Simulation summary

CSe2 [R-3c] (at 1 GPa) was studied in rVV10, where its CBM effective mass equals 1.27 m0.

Within r2SCAN-L, MnFe₂PdPt₂ [No. 99] (on the lattice of MnFe2PdNi2) is found to have a net spin moment of 1.8 μB/atom.

Hf₂CSb [No. 194] was studied in WC, where its N(E) within ~0.2 eV of EF equals 0.472 states/eV per atom.

Cd4S2SeTe [P-4m2] was studied in TASK, where its calculated band gap equals 1.8 eV.

Within evGW0@r2SCAN, B4BiAsSb2 [Amm2] (+0.8% biaxial strain in the (001) plane) is found to have a strong-absorption edge at α = 10 × 10⁴ cm⁻¹ of 3.006 eV, an optical reflectance for 589 nm light of 31.94 %, a 589 nm refractive index of 3.598, an extinction coefficient at 589 nm of 0.064, a 193 nm refractive index of 2.181 and an extinction coefficient at 193 nm of 3.171.

Fe₃Pt₄Si [No. 139] was studied in PBEsol, where its frequency of the lowest Γ-point optical mode (negative values denote imaginary frequencies) equals 66.28 1/cm.

LuCu₅ [No. 191] was studied in PET-OMat-S (machine-learned potential) (remark: without LO-TO splitting), where its highest phonon wavenumber at q = 0 (without LO–TO splitting) equals 286 1/cm.

Within r2SCAN, B2 rhodium aluminide (+2% biaxial strain in the (110) plane, other dimensions held) is found to have a mean distance to the closest neighbouring atom of 2.596 Å, a minimum first-shell distance around Al of 2.596 Å and a maximum first-shell bond length around aluminum of 2.630 Å.

Within HSE06+D3, C₈H₄N₂Se₂ [No. 14] (remark: without LO-TO splitting) is found to have a highest phonon wavenumber at q = 0 (without LO–TO splitting) of 3224 1/cm.

Within HSE06+D3(BJ), Cu2ZrTe3 [P21/m] is found to have a calculated band gap of 0.5 eV.

La3LuBiSb3 [Amm2] (+1.5% biaxial strain in the (001) plane, other dimensions held) was studied in r2SCAN, where its N(E) within ~0.2 eV of EF equals 0.081 states/eV per atom, its strain-induced change in total energy equals 5.852 meV per atom and its mean in-plane stress (negative in compression) equals 1.870 GPa.

Within PBEsol, Y₂HfO₅ [No. 63] (+2.4% biaxial strain in the (001) plane, other dimensions held) is found to have a CBM effective mass of 0.51 m0.

Li₃AgAl₄O₈ [No. 166] was studied in PBEsol, where its calculated Eg (direct) equals 3.898 eV.

Within r2SCAN+D4, C₄H₈N₂O₃ [No. 4] (at 3 GPa) is found to have a calculated Eg (direct) of 4.899 eV.

W₂RuCo₃ [No. 166] was studied in PET-OMat-S (machine-learned potential), where its average volume per atom equals 13 A^3/atom.

Within SevenNet-l3i5 (machine-learned potential), LuIrAl [No. 189] (remark: doubtful: it relaxed to a cell whose proportions differ from the given one's by over 8%) is found to have a frequency of the lowest Γ-point optical mode (negative values denote imaginary frequencies) of 61.57 1/cm.

ZrO2 [Pca21] (+3% biaxial strain in the (010) plane) was studied in PBEsol, where its mean in-plane stress (negative in compression) equals 9.617 GPa.

Within SG4, C₃H₆CrN₂O₆ [No. 11] (-2.25% biaxial strain in the (001) plane, other dimensions held) is found to have a calculated Eg (direct) of 1.373 eV.

Within LDA, MnPd₃Zn₄ [No. 123] (+2% biaxial strain in the (001) plane) is found to have a N(E) within ~0.2 eV of EF of 0.405 states/eV per atom, a spin polarization near the Fermi level of -22.20 % and a largest local spin magnetic moment μ_spin of 3.071 Bohr magnetons.

Within r2SCAN, Zr₂S [No. 194] is found to have a lattice parameter along the a axis of 3.446 Å, a unit-cell edge length c of 11.92 Å, a theoretical density of 5.810 g/cm^3, a mean distance to the closest neighbouring atom of 2.653 Å, a minimum first-shell distance around S of 2.653 Å and a maximum first-shell bond length around sulfur of 2.653 Å.

HfTiO4 [Pm] (on the lattice of HfZrO4) was studied in PBEsol, where its hole conductivity effective mass (directional harmonic mean) equals 1.201 m0.

CaSiSeO₆ [No. 149] was studied in SevenNet-l3i5 (machine-learned potential), where its formation energy from the elements equals -1.9 eV atom⁻¹.

Measurements on Mn3Si (Fm-3m) find a formation enthalpy of -137 kJ/mol, or -0.356 eV/atom (298 K). Heusler-type trimanganese silicide was studied in r2SCAN (remark: doubtful: the run may have ended in a false, metastable or unconverged electronic or spin state), where its formation energy from the elements equals -0.1 eV atom⁻¹.

Within HSE06+D3(BJ), C₃H₃BrN₂S₃ [No. 11] (-1% biaxial strain in the (001) plane) is found to have a calculated Eg (direct) of 2.317 eV.

Within RPA@r2SCAN, In₄BiTe₃ [No. 139] is found to have a formation energy from the elements of -0.3 eV atom⁻¹.

When unstrained MnS2 (pyrite, Pa-3) is measured, the ordered moment is 5 μB (for Mn). Within rev-vdW-DF2, manganese disulfide (MnS₂) [No. 164] (+3.6% biaxial strain in the (0001) plane, other dimensions held) is found to have a N(E) within ~0.2 eV of EF of 0.433 states/eV per atom, a mean magnitude of the group velocity on the Fermi surface of 2.050 10⁵ m/s, a spin polarization near the Fermi level of -66.61 %, a largest local spin magnetic moment μ_spin of 2.894 Bohr magnetons, a magnetocrystalline anisotropy energy E_MCA (positive favors an easy axis) of -0.008 meV per atom and a magneto-crystalline anisotropy energy (MAE) per volume (positive values favour an easy axis) of -0.071 MJ/m³.

Sc₃Sb₂Te [No. 164] (on the lattice of Y3Sb2Te) was studied in LDA, where its N(E) within ~0.2 eV of EF equals 0.433 states/eV per atom.

LiCd₂GaS₄ [No. 82] (+1.5% biaxial strain in the (001) plane) was studied in HSE06, where its CBM effective mass equals 0.23 m0.

BaCo₂Si [No. 194] (-3.6% biaxial strain in the (0001) plane) was studied in PBEsol, where its mean in-plane stress (negative in compression) equals -9.034 GPa.

Within vdW-DF-cx, TiNiAgAl [No. 216] is found to have a frequency of the lowest Γ-point optical mode (negative values denote imaginary frequencies) of 169.7 1/cm.

Within HSE06, Mg₂Pb₃GeSn₂S₈ [No. 12] (on the lattice of Mg2Pb3GeSn2Se8) is found to have a calculated band gap of 0.9 eV.

Within PBEsol, InPS₂ [No. 166] is found to have a formation energy from the elements of 0.0 eV atom⁻¹.